Computed values

[r2SCAN+rVV10] SiO2(101) (α-cristobalite, 4.9 single silanols/nm²), band of the Si-O stretch of OH bonded to Hf and Si (one mode per cell) at the reacting site after the step O-HfBr3* + H → O-HfBr2* + HBr (earlier: HfBr4 binds at O-H and loses Br as HBr), A_cell = 1.6 nm² (remark: such values missed their lab check in r2SCAN+rVV10; the product may have lower forms; less sure, as it couples to atoms that were held): harmonic wavenumber = 813 cm-1, harmonic wavenumber with D in place of H = 798 cm-1